| compound | system | method | remark | energy change of reaction from isolated reactants to adsorbed products [eV] |
|---|---|---|---|---|
| amorphous HfO2 surface with an OH density of 6.7 nm⁻² | reaction SiMe2(nOct)(NMe2) → SiMe2(nOct)* + NMe2* (SiMe2(nOct)(NMe2) = (dimethylamino)dimethyl(octyl)silane), surface cell area 2.39 nm² | r2SCAN+rVV10 | not checked against measurements; one patch of a glass that a learned potential made; other bonds change too | -1.06 |